Simulation summary

Calculations on Ga₄Pd₂CoLa [R-3m] with r2SCAN yield a Drude plasma energy ħΩ_p of 3.65 eV, an RMS Fermi velocity of 4.70 ×10⁵ m/s, an electrical resistivity times electron MFP of 18.4 ×10⁻¹⁶ Ω m², a min. plasma freq. of 2.41 eV, a largest intraband plasma frequency of 4.13 eV and a ρ0λ along the best axis of 14.8 ×10⁻¹⁶ Ω m². Calculations on La2AuZn3Al4 [P-4m2] with r2SCAN yield a number of electrons in occupied 5d states per La atom of 2.5, a band center ε_5d − EF of occupied La states of -2.05 eV, a number of electrons in occupied 4f states per La atom of 0.1, a band center ε_4f − EF of occupied La states of -1.61 eV, a number of electrons in occupied 5d states per Au atom of 9.6 and a band center ε_5d − EF of occupied Au states of -5.30 eV. Calculations on VCN₂F [Cmcm] with r²SCAN+rVV10 yield a magnetic moment per atom of 0.00 μB per atom. Calculations on Lu₂NCl₃ [C2/m] with HSE06 yield a calculated Eg (direct) of 3.82 eV and a calculated fundamental gap including spin–orbit effects of 3.11 eV. With r2SCAN, we obtain for ZrCuZn2 [F-43m] an absorption cross section per unit volume of a small sphere in water from 400 to 700 nm of 14 μm²/μm³ and an absorption cross section per unit volume of a small sphere in water from 700 to 1350 nm of 6.7 μm²/μm³. Calculations on SrBiB₂O₆ [C2/c] with r2SCAN yield a daylight transmission at 10 nm thickness of 80 %, a spectral width of the hyperbolic regime of 0.79 eV and a mean imaginary part of the interband dielectric function from 800 to 2500 nm of 0.58. With r2SCAN, we obtain for RhCu5Zn2 [Pbam] an average volume of rhodium atoms by Bader partitioning of 16.1 Å3, an average volume of copper atoms by Bader partitioning of 11.8 Å3 and an average volume of zinc atoms by Bader partitioning of 11.3 Å3. Calculations on Rb₂CsTe₂ [Cmcm] with r²SCAN+rVV10 yield a lightness (L*) of 44, a CIELAB a* of 1, a b* (CIELAB color) of -11 and a C* value in CIELAB color space of 11. With r²SCAN+U, we obtain for SrNi₂P₂O₈ [R-3] a 11 component of the elastic stiffness tensor in Voigt notation of 223 GPa, a 12 component of the elastic stiffness tensor in Voigt notation of 82.3 GPa, a 13 component of the elastic stiffness tensor in Voigt notation of 45.9 GPa, a 33 component of the elastic stiffness tensor in Voigt notation of 76.3 GPa, a 44 component of the elastic stiffness tensor in Voigt notation of 51.6 GPa and a 14 component of the elastic stiffness tensor in Voigt notation of -2.8 GPa. Calculations on SnBF₄I [C2/m] with r²SCAN + spin-orbit coupling yield a r2SCAN-calculated gap including spin-orbit effects of 3.38 eV. Calculations on CeNi2 [Fd-3m] with r2SCAN yield an absorption cross section per unit volume of a small sphere in water from 400 to 700 nm of 9.0 μm²/μm³ and an absorption cross section per unit volume of a small sphere in water from 700 to 1350 nm of 3.8 μm²/μm³. Calculations on Gd-155 Moessbauer spectrometry of GdTlP₂S₆ [P2₁] with r²SCAN+rVV10 yield a Gd isomer shift relative to the SmPd₃ source of 0.61 mm/s, a gadolinium nuclear quadrupole coupling e²Qq of -3.17 mm/s, a principal EFG component Vzz at the Gd site of -7.20 ×10²¹ V/m² and an electric field gradient asymmetry η at the gadolinium nucleus of 0.91. With r2SCAN, we obtain for Ga₄Pt₃Sr [P4/mmm] an ε1 at 633 nm of -13 and an imaginary permittivity ε″ at 633 nm of 11. Calculations on CrOCl [Pmmn] with r²SCAN+U+rVV10 yield a ⟨μ_spin(Cr)⟩ including induced moments of 3 μB. With r2SCAN, we obtain for TaRh₂Si [Cmcm] an average volume of rhodium atoms by Bader partitioning of 16.8 Å3, an average volume of tantalum atoms by Bader partitioning of 13.5 Å3 and an average volume of silicon atoms by Bader partitioning of 10.5 Å3. Calculations on Ga₄CuY₅ [P4/mmm] with r2SCAN yield a 11 component of the elastic stiffness tensor in Voigt notation of 99.2 GPa, a 12 component of the elastic stiffness tensor in Voigt notation of 51.3 GPa, a 13 component of the elastic stiffness tensor in Voigt notation of 61.4 GPa, a 33 component of the elastic stiffness tensor in Voigt notation of 93.7 GPa, a 44 component of the elastic stiffness tensor in Voigt notation of 51.0 GPa and a 66 component of the elastic stiffness tensor in Voigt notation of 50.0 GPa. Calculations on VSnCl₆ [P-31c] with HSE06 yield a calculated Eg (direct) of 1.96 eV and a calculated fundamental gap including spin–orbit effects of 1.92 eV. With r2SCAN, we obtain for La6IrPd2 [P21/c] a calculated fundamental gap including spin–orbit effects of 0.00 eV. Calculations on FrGdZnPo3 [Cmcm] with r²SCAN+rVV10 yield a formation energy from the elements of -1.02 eV/atom. With r²SCAN+rVV10, we obtain for HfI₃ [P6₃/mcm] an ε2 at 0.5 eV excluding the intraband (Drude) term of 0.82, an ε2 at 0.75 eV excluding the intraband (Drude) term of 0.86, an ε2 at 1 eV excluding the intraband (Drude) term of 0.42, an ε2 at 1.25 eV excluding the intraband (Drude) term of 0.25, an ε2 at 1.5 eV excluding the intraband (Drude) term of 0.16 and an ε2 at 2 eV excluding the intraband (Drude) term of 0.08. Calculations on NbOBr3 [P-421m] with r²SCAN+rVV10 yield an electron DOS effective mass of 5.8 m_e, an effective DOS Nc (T = 300 K) of 3.5e+20 cm⁻³, a ΔE to next CB of 0.00 eV, an effective mass (holes) of 2.4 m_e, a valence-band density-of-states effective mass of 6.1 m_e and an effective density of states at the valence band edge at 300 K of 3.7e+20 cm⁻³. With r2SCAN, we obtain for AgAu₂Ge [Fm-3m] an ε2 at 3 eV excluding the intraband (Drude) term of 13 and an ε2 at 5 eV excluding the intraband (Drude) term of 6.9. Calculations on PuCdPb₂O₆ [C2/m] with HSE06 yield a calculated Eg (direct) of 2.49 eV. With r2SCAN, we obtain for Sr2AlSbS5 [Cmc21] a band gap Eg neglecting spin-orbit coupling (r2SCAN) of 1.97 eV.